Computed values

PBEsol run on Mn3B4 in Immm, No. 71, (1 0 0) face, film 4.4 angstroms in thickness (remark: doubtful) finished: density of states N(E) averaged over approximately EF ± 0.2 eV = 0.739 states/eV per atom, near-EF spin polarization = -30.08 %, highest spin magnetic moment among all atomic sites = 2.650 μB
SCAN run on ScAgSn in P-6m2 finished: density of states N(E) averaged over approximately EF ± 0.2 eV = 0.480 states/eV per atom, mean Fermi velocity ⟨vF⟩ = 5.104 10⁵ m/s
r2SCAN+SOC run on Sr2N2Cl in C2/c, (010) surface, 6.1 Å film finished: density of states N(E) averaged over approximately EF ± 0.2 eV = 0.351 states/eV per atom
PBEsol run on VMn2Zn in P4/mmm, (110) surface, 6.2 Å film (remark: doubtful) finished: density of states N(E) averaged over approximately EF ± 0.2 eV = 0.857 states/eV per atom, near-EF spin polarization = -34.97 %, highest spin magnetic moment among all atomic sites = 2.727 μB